Computed values

Crystal, Case, Theory, Remark, Result
(O₂)_i in a-InGaO (In:Ga = 2:1), "at a site beside a void where it rests at charge 0 as a triplet O2 molecule, with O bonded to Ga at 2.33 Å, and O bonded to In at 2.41 Å, Fermi level at the conduction band minimum, against O2 gas", DD-PBE0, "a learned potential made the glass; not checked against measurements, and a related check on crystals missed; without dispersion; one site in one model", "E_form, charge state 0 2.03 eV; E_form, charge state -1 0.43 eV"
BHOC(CH₃)(CHC(CH₃)(O)) on Mo(321), -, rev-vdW-DF2, this method missed its lab check, "formation energy with BH₃(g), H₂O(g), CH₄(g) and H₂(g) as reference species 0.17 eV"
CH₃C(C)CH on Ru(10-15), -, optB88-vdW//rev-vdW-DF2, the same calculation in rev-vdW-DF2 missed its lab check, formation energy with CH₄(g) and H₂(g) as reference states 2.52 eV
"CH₃CH₂CH₂/IrSi(011), Si-terminated, axes b < a < c", -, optB88-vdW//rev-vdW-DF2, the same calculation in rev-vdW-DF2 missed its lab check, formation energy with CH₄(g) and H₂(g) as reference states 0.88 eV
(N₂)_i in amorphous In–Ga–Zn–O (In:Ga:Zn = 2:3:1), "relative to N₂ gas with E_F at the conduction band minimum, for a void-adjacent site whose q = 0 configuration is N₂ bound end-on to Zn at 2.23 Å, distal N not metal-bound", HSE, a learned potential made the glass; not checked against measurements; without dispersion; one site in one model, "E_form, charge state 0 2.31 eV"
OH on the Si-terminated tetragonal MoSi₂(112) surface at an initial O coverage of 14.5 atoms/nm², A = 1.24 nm², optB88-vdW//rev-vdW-DF2, the same calculation in rev-vdW-DF2 missed its lab check on clean surfaces; the surface itself rearranges; the layer rearranges into a lower form than its reference; the layer has a lower arrangement that the search missed; may include a further rebuilding of the surface, formation energy with H₂O(g) and H₂(g) as reference states -1.18 eV; change in adsorption energy relative to the clean surface (positive = weaker binding) 0.22 eV
BCl2 adsorbed on Rh(211), -, RPBE//rev-vdW-DF2, "the same calculation in rev-vdW-DF2 missed its lab check; some starts fell apart, so it may be short-lived", "ΔE_f (vs. HCl(g), BH₃(g), H₂(g)) -2.25 eV"
"O at an interstitial site in low-density amorphous InGaZnO₄, ρ = 5.53 g cm⁻³", "mean over sites, Fermi level at the conduction band minimum, against ½O₂", DD-PBE0, "a learned potential made the glass; not checked against measurements, and a related check on crystals missed", "E_form, charge state 0 0.95 eV; E_form, charge state -2 -2.12 eV"
adsorbed MoO(NH₃)(OH) on β-phase Mo₂N(001) with a mixed Mo–N termination, -, r2SCAN+rVV10//rev-vdW-DF2, the same calculation in rev-vdW-DF2 missed its lab check, "formation energy (reference phases: Mo(s), NH₃(g), H₂O(g), H₂(g)) -3.29 eV"
Pt(MeCp)(CH2)(CH3)2 adsorbed on Si-terminated PtSi(011) (axes b < a < c), -, optB88-vdW//rev-vdW-DF2, the same calculation in rev-vdW-DF2 missed its lab check, "reaction energy of formation from solid platinum, gaseous CH₄ and gaseous H₂ 7.46 eV"
Cu surface vacancy at the fcc Cu (100) surface, surface reconstruction not considered, r²SCAN, not checked against measurements, ΔE_f (bulk reference) 0.59 eV
Ti(CH₃NCH₂)(N(CH₃)₂) on the Al-terminated Al₃Ti(110) surface, -, rev-vdW-DF2, this method missed its lab check; the program warned about an electronic state, "formation energy (reference phases: Ti(s), CH₄(g), NH₃(g), H₂(g)) 1.62 eV"
cyclo[CH2CHCHCHCHCH] adsorbed on Si-terminated C49-TiSi2(021) (axes a < c < b), -, rev-vdW-DF2, this method missed its lab check; the surface itself rearranges, formation energy with CH₄(g) and H₂(g) as reference states 5.55 eV
CH3CC adsorbed on Al/Ir-terminated IrAl(110), -, r2SCAN+rVV10//rev-vdW-DF2, the same calculation in rev-vdW-DF2 missed its lab check, formation energy with CH₄(g) and H₂(g) as reference states 3.49 eV
O interstitial in amorphous In-Zn-O (In:Zn = 5:1), "at a site where it rests at charge 0 as a peroxide ion, with O bonded to Zn at 2.05 Å, In at 2.30 Å, In at 2.37 Å, and O bonded to In at 2.12 Å, In at 2.23 Å, In at 2.39 Å, Fermi level at the conduction band minimum, against ½O2", HSE06 (relaxed in HSE06), "a learned potential made the glass; not checked against measurements, and a related check on crystals missed; one site in one model; includes a lasting rearrangement of the glass", "E_form, charge state -1 0.22 eV"
Cl interstitial in amorphous In-Zn-O (In:Zn = 2:1), "at a site where it rests at charge -1 as a chloride ion, with Cl bonded to Zn at 2.41 Å, Zn at 2.56 Å, In at 2.70 Å, In at 2.72 Å, In at 2.97 Å, Fermi level at the conduction band minimum, against ½Cl2", HISS, a learned potential made the glass; not checked against measurements; one site in one model, "E_form, charge state -1 -0.75 eV"
Al(CH3CH(CH2)CH3)Cp adsorbed on Al-terminated γ-TiAl(110), -, RPBE//rev-vdW-DF2, the same calculation in rev-vdW-DF2 missed its lab check, "reaction energy of formation from solid aluminum, gaseous CH₄ and gaseous H₂ 9.54 eV"
CHNCH on Si-terminated CoSi₂(111), -, optB88-vdW//rev-vdW-DF2, the same calculation in rev-vdW-DF2 missed its lab check, "ΔE_f (vs. CH₄(g), NH₃(g), H₂(g)) 3.34 eV"
an interstitial N2 molecule in amorphous In-Ga-Zn oxide (In:Ga:Zn = 5:1:6), "at a site beside a void where it rests at charge 0 as an N2 molecule, with N bonded to no metal, and N bonded to Zn at 2.32 Å, Fermi level at the conduction band minimum, against N2 gas", r²SCAN, a learned potential made the glass; not checked against measurements; without dispersion; one site in one model, "E_form, charge state 0 1.18 eV"
missing O atom near the interface of amorphous ZrO₂ with amorphous Al₂O₃, "d = 3.0 Å from interface 1 into a-Al₂O₃, local coordination 3 × Al, E_F = E_V (a-ZrO₂), μ ref. O₂ molecule", HSE, one site in one model; not converged with the cell's size; a lower structure may be missing; not checked against measurements, E_form(q = +2) -2.45 eV
chlorine-on-oxygen substitutional defect in amorphous indium-gallium-zinc oxide (In:Ga:Zn molar ratio of 10:1:1), "relative to half a molecule each of Cl₂ and O₂, electron chemical potential at the CBM, O site with original nearest neighbours Ga at 1.86, 1.87 Å and Zn at 1.97 Å", HSE06 (relaxed in HSE06), a learned potential made the glass; not checked against measurements; one site in one model; includes a lasting rearrangement of the glass, "E_form, charge state +1 0.95 eV"
chlorine-on-oxygen substitutional defect in amorphous indium-gallium-zinc oxide (In:Ga:Zn molar ratio of 5:1:3), "at an O site originally bonded to In at 2.07 Å, Zn at 2.15 Å, In at 2.23 Å, In at 2.34 Å, Fermi level at the conduction band minimum, against ½Cl2 and ½O2", HSE06 (relaxed in HSE06), a learned potential made the glass; not checked against measurements; one site in one model; may include the glass's own relaxation, "E_form, charge state +1 0.37 eV"
Cl interstitial in amorphous In-Ga-O (In:Ga = 1:5), "site where it relaxes to chloride at q = -1, with a Cl–In bond of 2.55 Å and a Cl–Ga bond of 2.65 Å, Fermi level at the CBM, referenced to ½Cl₂", r²SCAN, a learned potential made the glass; not checked against measurements; one site in one model, "E_form, charge state -1 -0.46 eV"
cyclo-C(C)CHCHCHCH adsorbed on Ir(211), -, rev-vdW-DF2, this method missed its lab check, formation energy with CH₄(g) and H₂(g) as reference states 4.96 eV